| crystal | system | functional | remark | vertical level above valence band of diamond (charge +1 to 0) [eV] | E_relax after vertical transition (+1 → 0) [eV] | total mass-weighted displacement, +1/0 [amu^½ Å] |
|---|---|---|---|---|---|---|
| C dangling bond back-bonded to three C atoms near the SiO2/diamond(111) interface | 0.9 Å into the diamond from interface 2 | HSE06 | one site in one model; this method failed its lab check on Si and SiC | 0.46 | 0.46 | 0.7 |